Simulation summary

dangling bond on a silicon atom with two Si and one O nearest neighbors, in the vicinity of the SiO2/Si(001) interface, 1.2 Å into the Si from interface 1, total charge 0, reaction: Si-H + HCl → Si-Cl + H2; RPBE (remark: one path at one site in one model; the reactants have a lower arrangement; not checked against measurements); initial-state energy relative to the isolated neutral passivated site and gas-phase HCl 1.39 eV